Calculated properties

trigonal Li1 Rh1 Se2 (P-3m1, #164), under 4 GPa pressure by DFT-PBEsol (remark: doubtful: the gap is so narrow that the bands may be inverted) => harmonic mean of the directional hole effective masses 0.415 m₀
rhombohedral Al1 As5 B2 Ga2 (R3m, #160), R3m ordering, 30% unlike pairs by MGGAC => harmonic mean of the directional hole effective masses 0.271 m₀